Calculated properties

r²SCAN+rVV10 with HSE06 band edges predicts that F-43m CdTe(100) on P-4m2 CdZnTe2(001) [zincblende (100)], fit 4 (remark: not checked against measurements) has a valence-band offset (film minus the substrate) of -0.11 eV and a conduction-band offset (film minus the substrate) of -0.35 eV.
r²SCAN+rVV10 with HSE06 band edges gives a film of CsAuCl3 (001) on ZnGa2S4 (100) a valence-band offset (film minus the substrate) of 2.42 eV and a conduction-band offset (film minus the substrate) of -0.31 eV.
r²SCAN+rVV10 with HSE06 band edges gives a film of PdSe2 (001) on VFeSb (100) a valence-band offset (film minus the substrate) of 0.45 eV.
When the interface of GaAs with SrTiO3 is measured, the conduction band offset is 0.6 eV (in size, film, oxide grown by MBE, XPS). When the interface of SrTiO3 with GaAs is measured, the valence band offset is 2.5 eV (in size, (001) face, SrTiO3 on GaAs(001), photoemission). r²SCAN+rVV10 with HSE06 band edges predicts that a film of GaAs (110) on SrTiO3 (110) has a valence-band offset (film minus the substrate) of 3.16 eV and a conduction-band offset (film minus the substrate) of 1.13 eV.
r²SCAN+rVV10 with HSE06 band edges gives a film of KPrO2 (0001) on hexagonal MoTe2 (0001) (remark: 4f levels left out) a valence-band offset (film minus the substrate) of 0.29 eV and a conduction-band offset (film minus the substrate) of 4.11 eV.
r²SCAN+rVV10 with HSE06 band edges gives a film of Cu2ZnSiTe4 (001) on InAs (100) a valence-band offset (film minus the substrate) of -0.47 eV and a conduction-band offset (film minus the substrate) of 0.12 eV.
r²SCAN+rVV10 with HSE06 band edges gives a film of CuScO2 (11-20) on SiGe (110) a valence-band offset (film minus the substrate) of -0.99 eV and a conduction-band offset (film minus the substrate) of 1.66 eV.
r²SCAN+rVV10 with HSE06 band edges predicts that a film of SnO (001) on CdP2 (100) has a valence-band offset (film minus the substrate) of 0.27 eV and a conduction-band offset (film minus the substrate) of -1.60 eV.
r²SCAN+rVV10 with HSE06 band edges gives F-43m BP(110) on F-43m ZnTe(110) a valence-band offset (film minus the substrate) of 0.52 eV and a conduction-band offset (film minus the substrate) of 0.44 eV.
r²SCAN+rVV10 with dielectric-dependent hybrid r²SCAN band edges predicts that a film of cubic CuI (100) on InAs (100), lattice match 3 (remark: not checked against measurements) has a valence-band offset (film minus the substrate) of 0.11 eV and a conduction-band offset (film minus the substrate) of 2.76 eV.
r²SCAN+rVV10 with HSE06 band edges gives a film of Ba3As2O8 (0001) on CaMg2As2 (0001) a valence-band offset (film minus the substrate) of -3.88 eV and a conduction-band offset (film minus the substrate) of 0.54 eV.
r²SCAN+rVV10 with HSE06 band edges predicts that a film of cubic CdS (100) on Sb2S3 (100) has a valence-band offset (film minus the substrate) of 0.15 eV and a conduction-band offset (film minus the substrate) of 0.47 eV.
r²SCAN+rVV10 with HSE06 band edges gives a film of tetragonal GeO2 (100) on Li2CN2 (100) a valence-band offset (film minus the substrate) of -2.51 eV and a conduction-band offset (film minus the substrate) of -3.68 eV.
r²SCAN+rVV10 with HSE06 band edges predicts that a film of GeSe (100) on HfS2 (0001) has a valence-band offset (film minus the substrate) of 1.28 eV and a conduction-band offset (film minus the substrate) of 0.76 eV.
r²SCAN+rVV10 with HSE06 band edges gives R-3c AlF3(01-12) on P4/mmm K2PdCl4(001) a valence-band offset (film minus the substrate) of -8.29 eV and a conduction-band offset (film minus the substrate) of -0.59 eV.
r²SCAN+rVV10 with HSE06 band edges predicts that a film of Cu3AsS4 (010) on hexagonal ZnS (10-10) [4H polytype] has a valence-band offset (film minus the substrate) of 0.96 eV and a conduction-band offset (film minus the substrate) of -1.51 eV.